First-principles data

Crystal	Case	Theory	Remark	O K-edge absorption threshold (taken at a cross-section of 0.25 Mb) [eV]	O K-edge XAS centroid (528–548 eV) [eV]	Energy position of peak 1 of 3 in the O K-edge X-ray absorption near-edge structure [eV]	E_peak (O K-edge XAS, 2nd of 3 peaks) [eV]	Energy of the 3rd of 3 absorption maxima at the oxygen K edge [eV]
amorphous 2:1:1 indium-gallium-zinc oxide	O atom (neighbours Ga at 2.01 Å (which has 5 O), In at 2.03 Å (4 O), In at 2.27 Å (5 O), In at 2.27 Å (5 O); 2.59 Å from the defect) at an O vacancy (charge 0; the missing O was bonded to 4 In; nearest metals In at 1.7 Å, In at 1.9 Å, In at 2.4 Å, In at 2.7 Å and In at 3.6 Å), 1 eV line broadening, absolute energy scale set by the measured peak of ZnO	r2SCAN with half a core hole	such values missed their lab check; a learned potential made the glass	531.20	538.42	532.5	535.0	538.6